Crystal  Functional  Remark  Formation energy when neutral (Mo-rich, with V from bcc V) [eV]  Formation energy when neutral (S-rich, with V from bcc V) [eV]
vanadium on Mo's site beside a vacancy of S in free-standing monolayer 2H-MoS2  HSE06  a hybrid suits the metal reservoir poorly; a lower bound, as the guest's own compounds aren't counted; not checked against measurements  1.30  -0.16